Calculated properties

Q: What does harmonic transition-state theory on RPBE//rev-vdW-DF2 give for the surface dissociation step CH3CH(CH3)CH3* + * → CH3CH(CH2)CH3* + H* on Al/Ru-terminated RuAl(110) (remark: the reactant is unbound in this method, so this means little)?
A: The 200 °C forward rate constant, log10(k/s⁻¹) is 4.8, the 300 °C forward rate constant, log10(k/s⁻¹) is 6.1 and the 400 °C forward rate constant, log10(k/s⁻¹) is 7.1.